Formula & Space group & Theory & Average plasma frequency [eV] \\
\hline
V3P & P42/n & r2SCAN, from the Fermi surface & 1.79 \\
Zr5Si2Sb2 & Cmce & r2SCAN, from the Fermi surface & 1.99 \\
TiCd & P4/nmm & r2SCAN, from the Fermi surface & 4.21 \\
chalcopyrite TlCuSe2 & - & r2SCAN+rVV10, from the Fermi surface & 0.27 \\
Ti2Ge & P-62m & r2SCAN+rVV10, from the Fermi surface & 2.66 \\
Mg2Pt2Ga & C2/c & r2SCAN, from the Fermi surface & 3.95 \\
1T-LiTiSe2 & P-3m1 & r2SCAN+rVV10, from the Fermi surface & 1.62 \\
MgAg6In2 & P42/mnm & r2SCAN, from the Fermi surface & 7.05 \\
Li3AuTl2 & P4/mmm & r2SCAN, from the Fermi surface & 7.40 \\
Ca3Bi2O7 & Cmc2_1 & r2SCAN, from the Fermi surface & 2.10 \\
Li2PdGe & F-43m & r2SCAN, from the Fermi surface & 7.47 \\
Zr2AlN & P63/mmc & r2SCAN, from the Fermi surface & 4.11 \\
ScHfRh2 & Fm-3m & r2SCAN, from the Fermi surface & 5.86 \\
Nb5Se2 & I4/mmm & r2SCAN, from the Fermi surface & 4.05 \\
Li3Cu4Al2 & P-3m1 & r2SCAN, from the Fermi surface & 7.53 \\
TaBe & Cmcm & r2SCAN, from the Fermi surface & 5.26 \\
Ag2Si & Fm-3m & r2SCAN, from the Fermi surface & 8.40 \\
BiCo2O6 & P-31m & r2SCAN, from the Fermi surface & 2.09 \\
Sc3Ge & Pm-3m & r2SCAN, from the Fermi surface & 3.33 \\
Hf4C3 & C2/m & r2SCAN, from the Fermi surface & 3.51 \\
Ba5SnI5 & C2/m & r2SCAN, from the Fermi surface & 1.84 \\
InZr2S4 & P2/m & r2SCAN+rVV10, from the Fermi surface & 2.85 \\
Pd5CdP & P4/mmm & r2SCAN, from the Fermi surface & 4.54 \\
BiPtSe & P2_13 & r2SCAN+rVV10, from the Fermi surface & 3.46 \\